Calculated properties

triclinic TaWMo4P6 [P1, No. 1] by r2SCAN+D3(BJ) => DOS within ~0.4 eV of EF 0.418 states/eV per atom
Cr2GaC MAX phase by AM05 => DOS within ~0.4 eV of EF 0.930 states/eV per atom
YAu5 [F-43m] by optPBE-vdW => DOS within ~0.4 eV of EF 0.496 states/eV per atom
tetragonal VPt12Pd3 [P4/mmm, No. 123] by HSEsol => DOS within ~0.4 eV of EF 0.935 states/eV per atom
rhombohedral LaYBi2 [R-3m, No. 166], Si on the Bi site (Si_Bi), substituted fraction x = 1/14 by r2SCAN meta-GGA => DOS within ~0.4 eV of EF 0.239 states/eV per atom
orthorhombic Sc5Sb4Bi [Immm, No. 71], Sn on the Sb site (Sn_Sb) (site 2 of 2), x_Sn = 12.5% by HSE06 hybrid DFT => DOS within ~0.4 eV of EF 0.162 states/eV per atom
tetragonal Ca2Cu4Ga3Si [P-4m2, No. 115], Au on the Cu site (Au_Cu) (site 1 of 3), x_Au = 12.5% by DFT (PBEsol) => DOS within ~0.4 eV of EF 0.404 states/eV per atom
orthorhombic AuCu [Pmma, No. 51], neutral antisite Au on the Cu sublattice (Au_Cu), 32 atoms/cell by r2SCAN meta-GGA => DOS within ~0.4 eV of EF 0.270 states/eV per atom
orthorhombic Ru2Al3 [Fmmm, No. 69] by r2SCAN-L => DOS within ~0.4 eV of EF 0.330 states/eV per atom
hexagonal Ti2GaN [P6_3/mmc, No. 194], In on the Ti site (In_Ti), x_In = 25% by HISS => DOS within ~0.4 eV of EF 0.303 states/eV per atom
CuZn2Al [I4/mmm], neutral Cu-on-Al antisite, 36-atom cell by r2SCAN meta-GGA => DOS within ~0.4 eV of EF 0.308 states/eV per atom
orthorhombic ordered BaInAs0.5P0.5 [Pmn2_1, No. 31] by r2SCAN meta-GGA => DOS within ~0.4 eV of EF 0.177 states/eV per atom, mixing energy relative to BaInP and BaInAs in the Pnma structure 1.769 meV/atom
tetragonal ordered Zr0.5Ti0.5N [P4mm, No. 99] by r2SCAN meta-GGA => DOS within ~0.4 eV of EF 0.393 states/eV per atom
A15 Nb3Pt, Pd on the Nb site (Pd_Nb), substituted fraction x = 1/24 by r2SCAN meta-GGA => DOS within ~0.4 eV of EF 0.929 states/eV per atom
hexagonal ZrNb2N3 [P-6m2, No. 187], S on the N site (S_N) (site 1 of 3), substituted fraction x = 1/24 by r2SCAN meta-GGA => DOS within ~0.4 eV of EF 0.299 states/eV per atom
Au, substitutional Na dopant (Na_Au), substituted fraction x = 1/27 by HSE06 hybrid DFT (remark: doubtful) => DOS within ~0.4 eV of EF 0.245 states/eV per atom
ZrPtZn2 [F-43m] by DFT (PBEsol) => DOS within ~0.4 eV of EF 0.393 states/eV per atom
La2Pd6Zn [P-3m1], neutral Pd vacancy, 27-atom cell by HISS => DOS within ~0.4 eV of EF 0.201 states/eV per atom
hexagonal Nb2V3Fe [P6_3/mmc, No. 194], neutral antisite Fe on the Nb sublattice (Fe_Nb), 36 atoms/cell by DFT-LDA => DOS within ~0.4 eV of EF 1.084 states/eV per atom, near-EF spin polarization 1.04 %, net spin magnetization integrated over the cell 3.315 μ_B, maximum spin magnetic moment on a single atom 2.381 μ_B
tetragonal TiAl3 [I4/mmm, No. 139], Ta on the Al site (Ta_Al) (site 5 of 5), x_Ta = 8.33% by DFT (PBEsol) => DOS within ~0.4 eV of EF 0.466 states/eV per atom
Yb2InGe2 [P4/mbm] by HSE06 hybrid DFT => DOS within ~0.4 eV of EF 0.400 states/eV per atom
tetragonal Pd2AuZn [P4/mmm, No. 123], neutral antisite Au on the Zn sublattice (Au_Zn), 32 atoms/cell by r2SCAN+SOC => DOS within ~0.4 eV of EF 0.270 states/eV per atom
monoclinic Ta3WCu4Al4 [Cm, No. 8] by AM05 => DOS within ~0.4 eV of EF 0.430 states/eV per atom
NiAg8In5 [Pm], neutral In vacancy (site 5 of 5), 28-atom cell by r2SCAN+rVV10 => DOS within ~0.4 eV of EF 0.342 states/eV per atom
trigonal HfTaSSe3 [P3m1, No. 156] by HSE06+D3(BJ) => DOS within ~0.4 eV of EF 0.287 states/eV per atom
orthorhombic Ta3GeN [Cmcm, No. 63], As on the Ge site (As_Ge), substituted fraction x = 1/6 by HISS => DOS within ~0.4 eV of EF 0.306 states/eV per atom
cubic Ti6Pt7Al16 [Fm-3m, No. 225], Ni on the Pt site (Ni_Pt) (site 1 of 2), substituted fraction x = 1/7 by SCAN => DOS within ~0.4 eV of EF 0.325 states/eV per atom
Mn5Si3-type Ti5Si3, Sb on the Si site (Sb_Si), substituted fraction x = 1/18 by DFT-LDA => DOS within ~0.4 eV of EF 0.748 states/eV per atom
CuI3 [P-1], neutral I vacancy (site 3 of 3), 32-atom cell by HSE03 => DOS within ~0.4 eV of EF 0.495 states/eV per atom
rhombohedral CaPdNi2 [R-3m, No. 166], neutral Pd monovacancy (V_Pd) (6-fold site), 36 atoms/cell by r2SCAN meta-GGA => DOS within ~0.4 eV of EF 0.695 states/eV per atom, near-EF spin polarization -52.89 %, net spin magnetization integrated over the cell 9.304 μ_B, maximum spin magnetic moment on a single atom 0.629 μ_B
tetragonal ordered Sn0.1Ge0.9 [I-4m2, No. 119], Si on the Sn site (Si_Sn), substituted fraction x = 1/5 by r2SCAN meta-GGA => DOS within ~0.4 eV of EF 0.024 states/eV per atom
tetragonal TaNb14Rh [P4/mmm, No. 123] by HSE06 hybrid DFT => DOS within ~0.4 eV of EF 0.961 states/eV per atom